Compound & System & Functional & Remark & s contribution to the local spin moment in the PAW sphere [electrons] & Atomic p spin population (PAW sphere) [electrons] \\
\hline
amorphous InGaZnO4 (cooled at 270 K/ps) & O atom (neighbours Ga at 1.86 Å (which has 4 O), Zn at 2.01 Å (4 O), Zn at 2.06 Å (4 O), In at 2.43 Å (4 O); 5.17 Å from the defect) at an O vacancy holding one H (charge 0; as H on metal; the missing O was bonded to 2 In and 2 Zn; nearest metals Zn at 1.7 Å, Zn at 1.8 Å, Ga at 2.7 Å, In at 2.7 Å and Ga at 3.3 Å) & HSE06 on r²SCAN geometries & a learned potential made the glass; it may ionize in a larger cell; this form is never the stable one in HSE06 & 0.012 & 0.058 \\